Simulation summary

We ran RPBE ΔSCF on r²SCAN+rVV10 geometries on a surface Cu atom (bonded to 9 Cu, and to Ga of the adsorbate; 0.1 Å below the adsorbate-free surface's top heavy atom) beside intact adsorbed GaF3 on bare Cu(111) surface (coverage 1.14 per nm²) (remark: its lab check passed, but had no case like this) and found that its core-level Cu 2p3/2 binding energy (from the Fermi level, calibrated to one measured line) is 932.99 eV and its core-level Cu 2p3/2 binding-energy shift (relative to the substrate's own line) is 0.18 eV.

When a surface Cu atom (bonded to O, and to O of the adsorbate; 0.6 Å below the adsorbate-free surface's top heavy atom) beside intact adsorbed HCOOH on clean Cu2O(111) (coverage 0.81 per nm²) is calculated with HSE06 ΔSCF on r²SCAN+rVV10 geometries (remark: its lab check passed, but had no case like this; another termination may be more stable; the surface is metastable, as it has a lower form; partly dissociated, with a bond stretched by over 18%; includes a rearrangement of the slab; its calibration, in a metal, may not carry over; less sure for a transition metal in a compound), the core-level Cu 2p3/2 binding energy (from the vacuum level of the adsorbate-free surface, calibrated to one measured line) is 937.66 eV.